{"formula": "Al2 Bi1 P1", "sg": "I-42d, no. 122", "case": "C dopant on a P site, substituted fraction x = 1/8", "xc": "HSE06 hybrid DFT", "calculated widest gap near the Fermi level [eV]": 1.201, "calculated gap between filled and empty levels [eV]": 0.000}
{"formula": "Cd1 Hg2 O6 Se1", "sg": "P-1, no. 2", "case": "N dopant on an O site (site 1 of 6), substituted fraction x = 1/24", "xc": "HSE06 hybrid DFT", "calculated widest gap near the Fermi level [eV]": 2.350, "calculated gap between filled and empty levels [eV]": 2.350, "net spin moment of the cell [μB]": 1, "largest spin moment on one atom [μB]": 0.636}
{"formula": "Co1 Cr1 Li2 O4", "sg": "P2/m, no. 10", "case": "Fe dopant on a Co site, substituted fraction x = 1/8", "xc": "HSEsol", "remark": "doubtful: the cell isn't fully relaxed", "calculated widest gap near the Fermi level [eV]": 3.158, "calculated gap between filled and empty levels [eV]": 3.158, "net spin moment of the cell [μB]": 5, "largest spin moment on one atom [μB]": 4.115}
{"formula": "Cs1 Gd1 Mn1 Se3", "sg": "Cmcm, no. 63", "case": "Cl dopant on a Se site (next to 2 Mn), substituted fraction x = 1/18", "xc": "HSE06 hybrid DFT", "remark": "not the ground state", "calculated widest gap near the Fermi level [eV]": 1.719, "net spin moment of the cell [μB]": 71, "largest spin moment on one atom [μB]": 6.886}
{"formula": "Cd1 Hg2 S4 Zn1", "sg": "R3m, no. 160", "xc": "HSE06 hybrid DFT", "calculated widest gap near the Fermi level [eV]": 1.259, "calculated gap between filled and empty levels [eV]": 1.259}
{"formula": "ordered CdSe0.5Te0.5", "sg": "P3m1, no. 156", "case": "I dopant on a Te site, substituted fraction x = 1/9", "xc": "HSE06 hybrid DFT", "calculated widest gap near the Fermi level [eV]": 1.035, "calculated gap between filled and empty levels [eV]": 0.000}
{"formula": "Cd2 Hg1 Te4 Zn1", "sg": "R3m, no. 160", "xc": "r2SCAN+D3(BJ)-ATM", "calculated widest gap near the Fermi level [eV]": 0.685, "calculated gap between filled and empty levels [eV]": 0.685}
{"formula": "Ba1 Cs2 S4 Sn2", "sg": "C2/m, no. 12", "case": "neutral vacant S site (6-fold site), 27-site supercell", "xc": "DFT (PBEsol)", "calculated widest gap near the Fermi level [eV]": 0.630, "calculated gap between filled and empty levels [eV]": 0.630}
{"formula": "pyrite-type GeN2", "case": "Ni dopant on a N site, substituted fraction x = 1/16", "xc": "GW (G₀W₀@r2SCAN)", "calculated widest gap near the Fermi level [eV]": 1.237, "calculated gap between filled and empty levels [eV]": 1.237}
{"formula": "HfTi2GeO8", "sg": "Pmm2", "case": "F substituting for O (site 6 of 8), 1 in 32", "xc": "HSE06 hybrid DFT", "calculated widest gap near the Fermi level [eV]": 3.719, "calculated gap between filled and empty levels [eV]": 0.000}
{"formula": "P1 Si1", "case": "As dopant on a Si site in a sheet, substituted fraction x = 1/32", "xc": "r2SCAN meta-GGA", "calculated widest gap near the Fermi level [eV]": 1.390, "calculated gap between filled and empty levels [eV]": 0.000}
{"formula": "ordered WS0.5Se1.5", "sg": "P3m1, no. 156", "case": "neutral antisite Se on the S sublattice (site 2 of 2), 48-site supercell", "xc": "HSEsol", "calculated widest gap near the Fermi level [eV]": 1.162, "calculated gap between filled and empty levels [eV]": 1.162}